Simulation summary

compound  space group  case  method  surface energy [J/m²]
Ti₈FeCu₃  P4/mmm, #123  (001) slab, without spin polarization  DFT (r2SCAN)  1.9
Mg16Sn7Ge8SiP32  I-4  (110) surface  DFT (r2SCAN)  0.8
tetragonal Mn2B  I4/mcm  (332) surface  DFT (r2SCAN)  2.6
L10 NiZn  -  (110) slab, without spin polarization  DFT (r2SCAN)  1.9